Simulation summary

r2SCAN gives KNb4O5F (P4/mmm) a magnetization M of 0.0 μ_B/atom.

r2SCAN gives Rh5CdZnIn37 (P4) a magnetization M of 0.0 μ_B/atom.

rev-vdW-DF2 gives ZnCN2 (I-4m2, #119) a magnetization M of 0.0 μ_B/atom.

r2SCAN gives Ba3CaMoO7 (Cmcm, #63) a magnetization M of 0.0 μ_B/atom.

r2SCAN predicts that ThCr2Si2-type LaNi2As2 has a magnetization M of 0.0 μ_B/atom.

r2SCAN gives Li2ZrS3 (P-1, #2) a magnetization M of 0.0 μ_B/atom.

PBEsol predicts that Sr5Au4 (P21/c) has a magnetization M of 0.0 μ_B/atom.

r2SCAN predicts that LaCrF6 (R-3, #148) (remark: the magnetic order is undecided) has a magnetization M of 0.4 μ_B/atom.

r2SCAN+rVV10 predicts that CsSeCN (R3m, #160) has a magnetization M of 0.0 μ_B/atom.

BEEF-vdW gives CsLi3Bi2 (P6_3/mmc, #194) a magnetization M of 0.0 μ_B/atom.

r2SCAN+rVV10 gives Sn6SiO8 (F-43m, #216) a magnetization M of 0.0 μ_B/atom.

r2SCAN gives Hf3AsSe3 (P6_3/m, #176) a magnetization M of 0.0 μ_B/atom.

r2SCAN+rVV10 predicts that PrPtSb (P63mc) (remark: 4f moments left out) has a magnetization M of 0.0 μ_B/atom.

r2SCAN+rVV10 gives NaPrF4 (P3, #143) (remark: 4f moments left out) a magnetization M of 0.0 μ_B/atom.

r2SCAN gives RhIr6Pt (Fm-3m, #225) a magnetization M of 0.0 μ_B/atom.

r2SCAN+rVV10 predicts that MgIn2Se4 (I-4, #82) has a magnetization M of 0.0 μ_B/atom.

r2SCAN predicts that ScPt2Al (P6_3/mmc, #194) has a magnetization M of 0.0 μ_B/atom.

r2SCAN predicts that YSb2Te (Cmcm, #63) has a magnetization M of 0.0 μ_B/atom.

r2SCAN+rVV10 predicts that AgCu3TiSe4 (P-43m, #215) has a magnetization M of 0.0 μ_B/atom.

r2SCAN+rVV10 gives NaMg3N (P6_3/mmc, #194) a magnetization M of 0.0 μ_B/atom.

r2SCAN+rVV10 predicts that NaTmTi2O6 (Pmn21) (remark: 4f moments left out) has a magnetization M of 0.0 μ_B/atom.

r2SCAN predicts that PbF2 (Fm-3m) has a magnetization M of 0.0 μ_B/atom.

r2SCAN+rVV10 predicts that ZrTiTe2 (P-3m1, #164) has a magnetization M of 0.0 μ_B/atom.

r2SCAN+rVV10 predicts that HgTe2O5 (P-1, #2) has a magnetization M of 0.0 μ_B/atom.

r2SCAN+rVV10 gives VO(PO4) (C2/m, #12) a magnetization M of 0.0 μ_B/atom.

HSE06 gives BaAl2O4 (P6322) a magnetization M of 0.0 μ_B/atom.

r2SCAN+rVV10 predicts that PI3 (R3, #146) has a magnetization M of 0.0 μ_B/atom.

r2SCAN predicts that AlTaO4 (C2/m, #12) has a magnetization M of 0.0 μ_B/atom.

r2SCAN+rVV10 gives PbP2N4 (Cm) a magnetization M of 0.0 μ_B/atom.

r2SCAN+rVV10 predicts that nitratine (NaNO3) has a magnetization M of 0.0 μ_B/atom.

r2SCAN+D4 predicts that ZrTe2Se (P21/m) has a magnetization M of 0.0 μ_B/atom.

optB86b-vdW predicts that InI (Fm-3m, #225) has a magnetization M of 0.0 μ_B/atom.